First-principles data

Compound & System & Functional & Remark & Quadrupole coupling C_Q of ¹⁷O [MHz] \\
\hline
glassy InGaZnO$_{4}$ & O atom (bonded to 1 In, 1 Ga and 2 Zn; 3.59 Å from the defect) at an O vacancy (charge +2; the missing O was bonded to 1 In, 1 Ga and 2 Zn; nearest metals Zn at 1.9 Å, Ga at 2.1 Å, Zn at 2.5 Å, In at 3.0 Å and Ga at 3.1 Å) & LAK on r²SCAN geometries & such values missed their lab check; a learned potential made the glass & 2.57 \\